First-principles data

[HSE06 on r2SCAN geometries] amorphous In-Ga-Zn-O (In:Ga:Zn = 3:2:1), O atom (bonded to 2 In and 2 Ga; 2.49 Å from the defect) at an O vacancy holding one H (charge +1; as H on metal; the missing O was bonded to 1 In, 1 Ga and 1 Zn; nearest metals Ga at 1.8 Å, In at 2.1 Å, Zn at 2.3 Å, Ga at 3.1 Å and In at 3.7 Å) (remark: such values missed their lab check; a learned potential made the glass; the sign means little, as η is near 1): quadrupole coupling C_Q of ¹⁷O = -2.73 MHz
[r2SCAN] amorphous gallium zinc oxide with an atomic Ga:Zn ratio of 2:1, O atom (of a hydroxyl; neighbours Ga at 1.92 Å (which has 4 O), Ga at 1.94 Å (5 O); H at 0.990 Å; 0.99 Å from the defect) at interstitial H (charge +1; as a hydroxyl; nearest metals Ga at 2.4 Å, Ga at 2.4 Å, Ga at 2.6 Å, Ga at 2.9 Å and Ga at 2.9 Å) (remark: such values missed their lab check; a learned potential made the glass; includes a lasting rearrangement of the glass): quadrupole coupling C_Q of ¹⁷O = 6.37 MHz, field-gradient asymmetry η = 0.51
[LAK on r2SCAN geometries] amorphous indium zinc oxide with an atomic In:Zn ratio of 1:5, O atom (of a hydroxyl; neighbours Zn at 1.98 Å (which has 3 O), Zn at 2.02 Å (4 O), Zn at 2.34 Å (6 O); H at 1.002 Å; 1.0 Å from the defect) at interstitial H (charge -1; as a hydroxyl; nearest metals Zn at 2.4 Å, Zn at 2.5 Å, Zn at 2.7 Å, Zn at 2.8 Å and Zn at 2.8 Å) (remark: such values missed their lab check; a learned potential made the glass; it may ionize in a larger cell; metals trap two of the electrons, and in HSE06 such forms are almost never as stable as charge +1; the sign means little, as η is near 1): quadrupole coupling C_Q of ¹⁷O = -4.49 MHz, field-gradient asymmetry η = 0.92
[HSE06 on r2SCAN geometries] amorphous In-Ga-Zn-O (In:Ga:Zn = 1:4:1), O atom (bonded to 1 In and 3 Ga; 3.05 Å from the defect) at interstitial H (charge -1; as a hydroxyl; nearest metals Ga at 2.4 Å, Ga at 2.6 Å, Zn at 2.7 Å, Ga at 2.8 Å and In at 3.0 Å) (remark: such values missed their lab check; a learned potential made the glass; it may ionize in a larger cell; metals trap two of the electrons, and in HSE06 such forms are almost never as stable as charge +1): quadrupole coupling C_Q of ¹⁷O = 3.14 MHz
[r2SCAN] amorphous indium zinc oxide with an atomic In:Zn ratio of 1:1, O atom (bonded to 2 In and 2 Zn at 1.96 to 2.23 Å), defect-free, quenched sample 6 (remark: such values missed their lab check; a learned potential made the glass; the sign means little, as η is near 1): quadrupole coupling C_Q of ¹⁷O = 1.71 MHz, field-gradient asymmetry η = 0.98
[LAK on r2SCAN geometries] amorphous In-Ga-Zn oxide (In:Ga:Zn = 1:1:4), O atom (bonded to 4 Zn; 3.61 Å from the defect) at interstitial H (charge -1; as a hydroxyl; nearest metals Zn at 2.3 Å, Zn at 2.5 Å, Zn at 2.5 Å, Zn at 2.6 Å and Ga at 2.9 Å) (remark: such values missed their lab check; a learned potential made the glass; it may ionize in a larger cell; metals trap two of the electrons, and in HSE06 such forms are almost never as stable as charge +1; includes a lasting rearrangement of the glass): quadrupole coupling C_Q of ¹⁷O = -1.46 MHz
[HSE06 on r2SCAN geometries] amorphous In-Ga oxide (In:Ga = 2:1), O atom (bonded to 4 In; 3.58 Å from the defect) at an O vacancy (charge 0; the missing O was bonded to 2 In and 1 Ga; nearest metals In at 1.7 Å, Ga at 1.9 Å, In at 2.4 Å, In at 3.4 Å and In at 3.4 Å) (remark: such values missed their lab check; a learned potential made the glass; it may ionize in a larger cell): quadrupole coupling C_Q of ¹⁷O = 2.99 MHz
[HSE06 on r2SCAN geometries] amorphous In-Ga-Zn-O (In:Ga:Zn = 2:1:1), O atom (bonded to 2 In and 1 Ga; to 3 In and 1 Ga without the defect; 2.70 Å from the defect) at an O vacancy holding two H (charge 0; as two H on metals; the missing O was bonded to 3 In; nearest metals In at 1.9 Å, In at 2.1 Å, In at 2.3 Å, In at 3.1 Å and Ga at 3.4 Å) (remark: such values missed their lab check; a learned potential made the glass): quadrupole coupling C_Q of ¹⁷O = 4.01 MHz
[HSE06 on r2SCAN geometries] amorphous Ga-Zn oxide (Ga:Zn = 1:1), O atom (bonded to 2 Ga and 1 Zn; 3.36 Å from the defect) at an O vacancy (charge 0; the missing O was bonded to 1 Ga and 3 Zn; nearest metals Zn at 1.4 Å, Zn at 1.8 Å, Zn at 2.1 Å, Ga at 2.2 Å and Ga at 3.5 Å) (remark: such values missed their lab check; a learned potential made the glass; the sign means little, as η is near 1): quadrupole coupling C_Q of ¹⁷O = 4.87 MHz
[LAK on r2SCAN geometries] amorphous In-Ga-Zn-O (In:Ga:Zn = 3:1:1), O atom (bonded to 2 In and 1 Ga; 2.44 Å from the defect) at interstitial H (charge +1; as a hydroxyl; nearest metals Zn at 2.4 Å, In at 2.6 Å, In at 2.7 Å, In at 2.8 Å and In at 3.4 Å) (remark: such values missed their lab check; a learned potential made the glass): quadrupole coupling C_Q of ¹⁷O = 5.03 MHz
[LAK on r2SCAN geometries] amorphous In-Ga-Zn-O (In:Ga:Zn = 1:2:1), O atom (bonded to 3 Ga; 3.81 Å from the defect) at interstitial H (charge +1; as a hydroxyl; nearest metals Ga at 2.4 Å, Ga at 2.4 Å, Zn at 2.6 Å, Zn at 2.7 Å and In at 2.8 Å) (remark: such values missed their lab check; a learned potential made the glass): quadrupole coupling C_Q of ¹⁷O = 5.70 MHz
[LAK on r2SCAN geometries] amorphous indium gallium oxide with an atomic In:Ga ratio of 1:5, O atom (bonded to 3 Ga; 2.49 Å from the defect) at interstitial H (charge -1; as a hydroxyl; nearest metals Ga at 2.6 Å, Ga at 2.6 Å, Ga at 2.7 Å, Ga at 2.8 Å and Ga at 3.0 Å) (remark: such values missed their lab check; a learned potential made the glass; metals trap two of the electrons, and in HSE06 such forms are almost never as stable as charge +1; includes a lasting rearrangement of the glass): quadrupole coupling C_Q of ¹⁷O = 3.92 MHz
[r2SCAN] amorphous In-Ga-Zn oxide (In:Ga:Zn = 2:3:1), O atom (bonded to 1 In, 2 Ga and 1 Zn; 3.01 Å from the defect) at an O vacancy (charge 0; the missing O was bonded to 2 In and 1 Ga; nearest metals Ga at 1.5 Å, In at 1.7 Å, In at 2.5 Å, Ga at 2.8 Å and Zn at 3.1 Å) (remark: such values missed their lab check; a learned potential made the glass): quadrupole coupling C_Q of ¹⁷O = -2.56 MHz, field-gradient asymmetry η = 0.80
[r2SCAN] amorphous In-Zn oxide (In:Zn = 1:2), O atom (bonded to 1 In and 3 Zn; 3.75 Å from the defect) at an O vacancy (charge +2; the missing O was bonded to 1 In and 3 Zn; nearest metals Zn at 1.8 Å, In at 2.5 Å, Zn at 2.5 Å, Zn at 2.6 Å and In at 3.3 Å) (remark: such values missed their lab check; a learned potential made the glass; includes a lasting rearrangement of the glass): quadrupole coupling C_Q of ¹⁷O = -1.88 MHz, field-gradient asymmetry η = 0.73
[LAK on r2SCAN geometries] amorphous indium gallium oxide with an atomic In:Ga ratio of 3:1, O atom (bonded to 4 In; to 3 In without the defect; 3.57 Å from the defect) at interstitial H (charge -1; as H on metal; nearest metals In at 1.8 Å, In at 2.1 Å, In at 2.3 Å, In at 2.8 Å and In at 3.5 Å) (remark: such values missed their lab check; a learned potential made the glass; usually not the lowest form at this charge): quadrupole coupling C_Q of ¹⁷O = 2.48 MHz
[LAK on r2SCAN geometries] amorphous In-Ga-Zn-O (In:Ga:Zn = 1:3:2), O atom (bonded to 1 Ga and 2 Zn; 3.02 Å from the defect) at an O vacancy holding one H (charge +1; as H on metal; the missing O was bonded to 2 Ga and 1 Zn; nearest metals Ga at 1.8 Å, Ga at 1.9 Å, Zn at 2.2 Å, Ga at 2.9 Å and Zn at 3.4 Å) (remark: such values missed their lab check; a learned potential made the glass): quadrupole coupling C_Q of ¹⁷O = 4.48 MHz
[r2SCAN] amorphous indium gallium oxide with an atomic In:Ga ratio of 1:1, O atom (bonded to 2 In and 2 Ga at 1.87 to 2.56 Å), defect-free, quenched sample 5 (remark: such values missed their lab check; a learned potential made the glass; the sign means little, as η is near 1): quadrupole coupling C_Q of ¹⁷O = -2.98 MHz, field-gradient asymmetry η = 0.93
[HSE06 on r2SCAN geometries] Ga2O3 in the amorphous state, O atom (bonded to 3 Ga; to 4 Ga without the defect; 3.92 Å from the defect) at interstitial H (charge -1; as H on metal; nearest metals Ga at 1.6 Å, Ga at 1.9 Å, Ga at 2.9 Å, Ga at 3.0 Å and Ga at 3.4 Å) (remark: such values missed their lab check; a learned potential made the glass; usually not the lowest form at this charge; includes a lasting rearrangement of the glass; the sign means little, as η is near 1): quadrupole coupling C_Q of ¹⁷O = 3.94 MHz
[LAK on r2SCAN geometries] amorphous In-Ga-Zn-O (In:Ga:Zn = 10:1:1), O atom (bonded to 4 In; to 3 In without the defect; 3.18 Å from the defect) at an O vacancy (charge 0; the missing O was bonded to 2 In and 1 Ga; nearest metals Ga at 1.5 Å, In at 1.6 Å, In at 2.3 Å, In at 3.2 Å and In at 3.5 Å) (remark: such values missed their lab check; a learned potential made the glass): quadrupole coupling C_Q of ¹⁷O = 2.04 MHz
[HSE06 on r2SCAN geometries] amorphous gallium zinc oxide with an atomic Ga:Zn ratio of 5:1, O atom (bonded to 3 Ga; 2.70 Å from the defect) at an O vacancy (charge 0; the missing O was bonded to 3 Ga; nearest metals Ga at 1.4 Å, Ga at 1.6 Å, Ga at 2.6 Å, Ga at 3.3 Å and Ga at 3.3 Å) (remark: such values missed their lab check; a learned potential made the glass; includes a lasting rearrangement of the glass): quadrupole coupling C_Q of ¹⁷O = 3.93 MHz
[LAK on r2SCAN geometries] amorphous In-Ga-Zn-O (In:Ga:Zn = 4:1:1), O atom (bonded to 3 In and 1 Zn; 2.69 Å from the defect) at interstitial H (charge -1; as H on metal; nearest metals Zn at 1.6 Å, In at 1.9 Å, Ga at 2.8 Å, In at 2.9 Å and Ga at 3.0 Å) (remark: such values missed their lab check; a learned potential made the glass; usually not the lowest form at this charge; includes a lasting rearrangement of the glass): quadrupole coupling C_Q of ¹⁷O = 3.57 MHz
[HSE06 on r2SCAN geometries] amorphous In-Ga-Zn-O (In:Ga:Zn = 2:1:3), O atom (bonded to 2 In and 1 Zn; 3.33 Å from the defect) at interstitial H (charge -1; as a hydroxyl; nearest metals In at 2.5 Å, In at 2.5 Å, Zn at 2.9 Å, In at 2.9 Å and Zn at 3.0 Å) (remark: such values missed their lab check; a learned potential made the glass; metals trap two of the electrons, and in HSE06 such forms are almost never as stable as charge +1; includes a lasting rearrangement of the glass): quadrupole coupling C_Q of ¹⁷O = 4.46 MHz
[r2SCAN] amorphous gallium zinc oxide with an atomic Ga:Zn ratio of 1:5, O atom (bonded to 3 Zn; to 4 Zn without the defect; 3.32 Å from the defect) at interstitial H (charge -1; as H on metal; nearest metals Zn at 1.7 Å, Zn at 1.7 Å, Ga at 2.9 Å, Zn at 3.2 Å and Zn at 3.2 Å) (remark: such values missed their lab check; a learned potential made the glass; usually not the lowest form at this charge): quadrupole coupling C_Q of ¹⁷O = 4.13 MHz, field-gradient asymmetry η = 0.32
[LAK on r2SCAN geometries] amorphous In-Ga-Zn oxide (In:Ga:Zn = 1:3:6), O atom (bonded to 4 Zn; 2.75 Å from the defect) at an O vacancy with one H 2.5 Å away (charge -1; as H on metal; the missing O was bonded to 1 Ga and 2 Zn; the metals nearest to the vacant site are Zn at 1.3 Å, Ga at 1.7 Å, Ga at 2.8 Å, Zn at 2.9 Å and Zn at 3.4 Å) (remark: such values missed their lab check; a learned potential made the glass; metals trap two of the electrons, and in HSE06 such forms are almost never as stable as charge +1): quadrupole coupling C_Q of ¹⁷O = 2.62 MHz
[LAK on r2SCAN geometries] amorphous InGaZnO4 (cooled at 3 K/ps), O atom (bonded to 1 Ga and 2 Zn; to 1 Ga and 3 Zn without the defect; 2.46 Å from the defect) at an O vacancy (charge 0; the missing O was bonded to 2 In and 2 Zn; nearest metals In at 1.9 Å, In at 1.9 Å, Zn at 2.2 Å, Zn at 2.3 Å and Ga at 3.4 Å) (remark: such values missed their lab check; a learned potential made the glass): quadrupole coupling C_Q of ¹⁷O = 5.02 MHz
[r2SCAN] amorphous In2O3, O atom (bonded to 4 In; 2.46 Å from the defect) at interstitial H (charge -1; as a hydroxyl; nearest metals In at 2.6 Å, In at 2.7 Å, In at 2.8 Å, In at 2.8 Å and In at 2.9 Å) (remark: such values missed their lab check; a learned potential made the glass; metals trap two of the electrons, and in HSE06 such forms are almost never as stable as charge +1; includes a lasting rearrangement of the glass): quadrupole coupling C_Q of ¹⁷O = 4.17 MHz, field-gradient asymmetry η = 0.39
[r2SCAN] amorphous Ga-Zn oxide (Ga:Zn = 1:2), O atom (bonded to 2 Ga and 1 Zn; 3.37 Å from the defect) at an O vacancy (charge 0; the missing O was bonded to 1 Ga and 3 Zn; nearest metals Zn at 1.7 Å, Zn at 1.8 Å, Zn at 1.9 Å, Ga at 3.0 Å and Zn at 3.2 Å) (remark: such values missed their lab check; a learned potential made the glass; includes a lasting rearrangement of the glass): quadrupole coupling C_Q of ¹⁷O = 4.66 MHz, field-gradient asymmetry η = 0.77
[r2SCAN] amorphous indium gallium oxide with an atomic In:Ga ratio of 1:2, O atom (bonded to 2 In and 2 Ga; 3.46 Å from the defect) at interstitial H (charge +1; as a hydroxyl; nearest metals Ga at 2.3 Å, Ga at 2.4 Å, In at 2.5 Å, Ga at 3.0 Å and In at 3.0 Å) (remark: such values missed their lab check; a learned potential made the glass): quadrupole coupling C_Q of ¹⁷O = 1.57 MHz, field-gradient asymmetry η = 0.13
[r2SCAN] amorphous In-Ga-Zn-O (In:Ga:Zn = 2:1:2), O atom (bonded to 1 In, 1 Ga and 1 Zn; to 1 In and 2 Zn without the defect; 3.28 Å from the defect) at an O vacancy (charge 0; the missing O was bonded to 2 In and 1 Ga; nearest metals In at 1.5 Å, In at 2.0 Å, Ga at 2.1 Å, Ga at 3.2 Å and Zn at 3.4 Å) (remark: such values missed their lab check; a learned potential made the glass): quadrupole coupling C_Q of ¹⁷O = 3.58 MHz, field-gradient asymmetry η = 0.87
[r2SCAN] amorphous In-Ga-Zn-O (In:Ga:Zn = 3:1:2), O atom (bonded to 2 In and 1 Ga; 3.43 Å from the defect) at an O vacancy holding one H (charge -1; as H on metal; the missing O was bonded to 1 In and 3 Zn; nearest metals Zn at 1.7 Å, Zn at 1.9 Å, In at 2.0 Å, Zn at 2.1 Å and Zn at 3.3 Å) (remark: such values missed their lab check; a learned potential made the glass; it may ionize in a larger cell; metals trap two of the electrons, and in HSE06 such forms are almost never as stable as charge +1): quadrupole coupling C_Q of ¹⁷O = 4.59 MHz, field-gradient asymmetry η = 0.31
[r2SCAN] amorphous indium zinc oxide with an atomic In:Zn ratio of 2:1, O atom (bonded to 3 In and 1 Zn at 1.99 to 2.21 Å), defect-free, quenched sample 6 (remark: such values missed their lab check; a learned potential made the glass): quadrupole coupling C_Q of ¹⁷O = -3.03 MHz, field-gradient asymmetry η = 0.12
[r2SCAN] amorphous indium zinc oxide with an atomic In:Zn ratio of 5:1, O atom (bonded to 3 In at 2.08 to 2.15 Å), defect-free, quenched sample 6 (remark: such values missed their lab check; a learned potential made the glass; the sign means little, as η is near 1): quadrupole coupling C_Q of ¹⁷O = 2.67 MHz, field-gradient asymmetry η = 0.91